DFT results

According to r2SCAN+rVV10, the (101) surface of Cu2GaAlTe4 (space group I-42m) (ending in Ga over Te, from the bulk band edges) has an ionization potential (IP) of 4.91 eV.
According to HSE06 hybrid DFT, a Li self-interstitial in Li4SeO5 (space group C2/c, no. 15) (remark: further charges may be stable) has a (+/0) defect level above the top of the valence band of 3.86 eV and a (+/0) defect level below the bottom of the conduction band of 0.95 eV.
At the r2SCAN meta-GGA level, a neutral W vacancy defect in bismuth tungsten oxide (Bi2WO6) (space group Aea2, no. 41) (W-rich regime) (remark: ends as O on W's site beside a vacancy of O) shows a defect formation energy of 13.24 eV.
At the HSE06 hybrid DFT level, a (100) slab of pentahydroborite (CaB2O(OH)6·2H2O) (outermost layer half a plane of H, subsurface O, H, half a plane of H and H, from the bulk band edges) shows a CBM depth below vacuum of 0.41 eV.
At the r2SCAN+rVV10 level, a small electron polaron in ordered Cd0.8Zn0.2Se (space group R3m, no. 160) (remark: no self-trapped carrier was found) shows an energy gain of the trapped state over the delocalized state of 0.00 eV.
At the r2SCAN with HSE06 band edges level, an O vacancy defect in barium calcium tungsten oxide (Ba2CaWO6) (space group I4/m, no. 87) (Wyckoff 4e, x = 0, y = 0, z = 0.27) (remark: further charges may be stable) shows a full width at half maximum of the emission band at 300 K for hole capture at charge +1 of 0.67 eV.
According to r2SCAN meta-GGA, the (101) Ca2Pt2Cd surface (space group Immm, no. 71) (outermost layer half a plane of Cd, subsurface Ca) has a directionally averaged tensile surface stress of 1.4 N/m.
According to r2SCAN+U, the (010) Cs2MnV2O6Br2 surface (space group Cmm2, no. 35) (outermost layer MnBr2, subsurface O and, on the other side, outermost layer O, subsurface Cs) has a mean surface excess energy per unit area of 0.33 J/m², a height of occupied surface states above the valence-band maximum (VBM) of 0.15 eV and a directionally averaged mean tensile surface stress f of 0.2 N/m.
According to r2SCAN+rVV10, the (01-18) CuPt-ordered In0.5Ga0.5As surface (outermost layer As, subsurface InGaAs, from the bulk band edges) has an ionization potential (IP) of 5.04 eV.
According to r2SCAN meta-GGA, the (100) Hf4CN3 surface (space group Pm-3m, no. 221) (outermost layer Hf2N2, subsurface Hf2CN and, on the other side, outermost layer Hf2CN, subsurface Hf2N2) has a mean surface excess energy per unit area of 1.69 J/m² and a directionally averaged mean tensile surface stress f of 3.8 N/m.
At the r2SCAN meta-GGA level, the (101) surface of LaCuAl3 (space group I4mm) (ending in half a plane of La over Al and Al) shows a work function of 3.05 eV.
According to r2SCAN with HSE06 band edges, interstitial H in Zn4V2O9 (space group P21) has a number of unpaired electrons (q = +1) of 0.00 and a number of unpaired electrons (q = 0) of 1.
At the HSE06 hybrid DFT level, vacancy-mediated N diffusion on the O sublattice in rocksalt magnesium monoxide (charge state -1) shows a 3D migration energy barrier Em of 5.25 eV and an energy of the highest saddle point for an impurity jump of 5.25 eV.
According to r2SCAN+rVV10, C4H5LiO2 (space group C2/c, no. 15) has an overall nucleus-to-nucleus thickness of the 2D sheet of 10.02 angstrom, a layer-to-layer distance in the crystal of 10.18 angstrom and a shortest interatomic distance between layers of 2.49 angstrom.
At the r2SCAN meta-GGA level, an isolated Zr impurity in Hf2Ga (space group I4/mcm, no. 140) (remark: it replaces Hf) shows an enthalpy of solution at saturation of 0.03 eV and a relaxation volume ΔV_rel of 1.2 Å³ per solute atom.
According to r2SCAN meta-GGA, a neutral Fe vacancy defect in alpha-Fe6Ga5 (4e site (0.25, 0.25, 0), under Fe-rich conditions) has a defect formation energy (no ionic relaxation) of 1.14 eV and a ΔM_net of -2.4 Bohr magnetons.
At the HSE06 hybrid DFT level, the (100) cubic tripotassium antimonide surface (outermost layer half a plane of K, subsurface KSb, from the bulk band edges) shows a CBM depth below vacuum of 0.61 eV. As measured, K3Sb (cubic, Fm-3m) has an electron affinity of 0.9 eV (p-type).
According to r2SCAN+U, the (001) Ga2AlVO6 surface (space group C2/c, no. 15) (outermost layer O, subsurface 2 O) has a surface energy σ of 1.61 J/m².
According to r2SCAN meta-GGA, Hf6CN2 (space group P-31m) has a ΔHf of -1.16 eV atom⁻¹.
According to r2SCAN meta-GGA, Ta replacing Hf complexed with Y replacing Hf in ordered Hf0.5Zr0.5O2 (space group Pc, no. 7) (ordered alloy) (remark: some electrons of Ta_Hf–Y_Hf(-4) may be the host's own; some electrons of Ta_Hf(-3) may be the host's own) has an association energy (positive if bound) for (Ta_Hf-Y_Hf)^4- from Ta_Hf^3- + Y_Hf^- of -0.28 eV.
At the r2SCAN+rVV10 with HSE06 band edges level, Cd vacancy in Cd4TeSeS2 (space group I-42m) (in the growth that favours it most) shows a ΔEf(q = -2) with the Fermi energy at the VBM of 3.73 eV.
According to HSE06 hybrid DFT, Al on Zr's site in HfZr3O8 (space group P1) (site 1a at 0.53 1.0 0.5) has a (+/−) defect level above the top of the valence band of 1.38 eV and a (+/−) defect level below the bottom of the conduction band of 4.18 eV.
According to r2SCAN meta-GGA, a neutral O vacancy defect in copper(II) metavanadate (CuV2O6) (space group P-1, no. 2) (2i, frac. coords. 0.08 0.87 0.75, μ_O at the O-rich limit) has a defect formation energy of 3.32 eV.
According to r2SCAN+rVV10, the (100) Bi3O2Se3 surface (space group I4/mmm, no. 139) (outermost layer Bi3O2Se3, subsurface Bi3O2Se3) has a surface relaxation Δz of the outer O atoms (relative to the slab center, outward positive) of -0.23 angstrom.
According to r2SCAN meta-GGA, a small electron polaron in low quartz (silicon(IV) oxide) (remark: no self-trapped carrier was found) has an energy gain of the trapped state over the delocalized state of 0.00 eV.
At the r2SCAN+rVV10 level, KHg2(SO3)Cl3 (space group Cmc21, no. 36) shows a minimum sulfur–oxygen bond distance d_min of 1.46 angstrom, a minimum mercury–chlorine bond distance d_min of 2.32 angstrom, a minimum mercury–sulfur bond distance d_min of 2.39 angstrom and a minimum potassium–oxygen bond distance d_min of 2.61 angstrom.
According to r2SCAN with HSE06 band edges, a H interstitial in Bi2GeO5 (space group Cmc21, no. 36) (at the allowed chemical potentials that minimize its formation energy) has a formation energy ΔEf with the Fermi level at the center of the bandgap of 0.34 eV.
According to r2SCAN with HSE06 band edges, a H interstitial in AgCuCdSiSe4 (space group I-4, no. 82) has a (+/−) defect level above the top of the valence band of 0.96 eV and a (+/−) defect level below the bottom of the conduction band of 0.42 eV.
At the r2SCAN meta-GGA level, a random solid solution of Mo0.5Co1.5B (space group I4/mcm, no. 140) shows a mixing energy of 97.9 meV/atom, a regular-solution interaction parameter of 0.783 eV per shared site, a net spin magnetization of 0.65 μB per atom, a density of 8.49 g/cm3 and a deviation from Vegard's law, (V − V_Vegard)/V_Vegard of 2.0 %.
At the r2SCAN with HSE06 band edges level, Dy replacing Ba in double perovskite Ba2MgMoO6 (at the allowed chemical potentials that minimize its formation energy) (remark: further charges may be stable) shows a formation energy ΔEf with the Fermi level at the center of the bandgap of 0.17 eV.
According to r2SCAN meta-GGA, Al and Cd on each other's sites in CdAl4As4S (space group R3m) (charge: 0) has an energy cost of swapping two nearby atoms of 0.41 eV.
At the r2SCAN meta-GGA level, the (001) surface of FeNi2Rh (space group P4/mmm) (ending in FeRh over 2 Ni and, on the other side, ending in 2 Ni over FeRh) shows a mean surface excess energy per unit area of 2.52 J/m² and a directionally averaged mean tensile surface stress f of 2.0 N/m.